First-principles data

MoTi2NbN4 (P4/mmm, no. 123) (at 4 GPa) was studied in PBEsol, where its lattice constant a equals 3.015 Å, its lattice constant c equals 8.502 Å, its density equals 7.317 g/cm³, its mean distance to the nearest neighbour equals 2.107 Å, its shortest distance from Ti to its first shell of neighbours equals 2.078 Å and its longest distance from Ti to its first shell of neighbours equals 2.173 Å.

Within PW91, KLaSn2S6 (P4/mmm) is found to have a density of states within about 0.2 eV of the Fermi level of 0.210 states/eV per atom.

Sn2GeSi (P-4m2) (-0.5% biaxial strain in the (001) plane) was studied in PBEsol, where its volume equals 27.6 Å³/atom.

Within PET-OMat-S (machine-learned potential), Zr2TaC2Si (P3m1, no. 156) is found to have a shear modulus (Hill average) of 112.5 GPa, a Young's modulus (Hill average) of 280.5 GPa, an elastic constant C11 of 321.2 GPa, an elastic constant C12 of 104.7 GPa, an elastic constant C13 of 127.1 GPa and an elastic constant C33 of 305.1 GPa.